{"compound": "trigonal SrErInBr₆", "space_group": "P3̄1c", "method": "HSE06 hybrid DFT", "remark": "4f levels left out", "computed energy band gap [eV]": 3.89}
{"compound": "tetragonal Na₂CaV₄O₁₂", "space_group": "P4/nbm", "method": "r2SCAN meta-GGA", "mean atomic volume [Å³/atom]": 13.9}
{"compound": "orthorhombic Ca₃Pt₃In", "space_group": "Cmcm", "method": "r2SCAN meta-GGA", "hyperbolic window width [eV]": 0.00, "mean imaginary part of the interband dielectric function from 800 to 2500 nm": 33}
{"compound": "orthorhombic LaYAg₄", "space_group": "Cmmm", "method": "r2SCAN meta-GGA", "real part of the dielectric function at 633 nm": -0.67, "ε″(633 nm)": 21}